[DFT (r2SCAN)] NiSi (Pnma), O trapped at a vacancy of Ni, O next to 3 Si: shortest O-Si distance = 1.74 Å, distance of O from the nearest ideal Ni site (a vacated one) = 1.16 Å